First-principles data

## AgGaSeTe [P4mm], keeping the NaGaSeTe lattice
DFT (r2SCAN) results
mean NN distance: 2.841 Å
⟨d<sub>NN</sub>⟩ (Ag site, 13-fold coordination): 3.293 Å

## ScAgCl4 [P2/m]
PET-OMat-S+D3(BJ) (machine-learned potential) results
remark: without LO-TO splitting
highest phonon wavenumber at q = 0 (without LO–TO splitting): 316 cm⁻¹